{"formula": "In2Ga2N3As", "sg": "R3m", "case": "Pb substituting for In (4-fold site), 1/8 substitution", "xc": "r2SCAN+SOC", "DOS within ~0.4 eV of E_F [states/eV per atom]": 0.115}
{"formula": "Y4SiAsS2", "sg": "P2/m", "case": "In substituting for Si, 1/4 substitution", "xc": "HSE", "DOS within ~0.4 eV of E_F [states/eV per atom]": 0.214}
{"formula": "Au6AgIn3", "sg": "P21/m", "xc": "HSE", "DOS within ~0.4 eV of E_F [states/eV per atom]": 0.250}
{"formula": "CaYAgIn", "sg": "F-43m", "case": "Pb substituting for In, 1/8 substitution", "xc": "r2SCAN-L", "DOS within ~0.4 eV of E_F [states/eV per atom]": 0.499}
{"formula": "NbTi5O12", "sg": "C2/m", "case": "neutral Ti vacancy (site 2 of 3), periodic cell with 36 atoms", "xc": "HSE", "DOS within ~0.4 eV of E_F [states/eV per atom]": 0.245}
{"formula": "Ti5In", "sg": "P-62m", "case": "neutral In vacancy, 36-atom cell", "xc": "r²SCAN", "DOS within ~0.4 eV of E_F [states/eV per atom]": 1.106}
{"formula": "YAuSi", "sg": "P63/mmc", "case": "Sn substituting for Si, 1/8 substitution", "xc": "HSE", "DOS within ~0.4 eV of E_F [states/eV per atom]": 0.338}
{"formula": "W2MoGe2Si4", "sg": "Fmm2", "xc": "DFT-LDA", "DOS within ~0.4 eV of E_F [states/eV per atom]": 0.179}